α-quartz O2Si in P3221, Nb-for-Si substitution, charge 0, spin 1/2, about C2 symmetry | r2SCAN on HSE06 geometries | total niobium spin population: 0.75 electrons | total oxygen spin population: 0.24 electrons | total silicon spin population: 0.01 electrons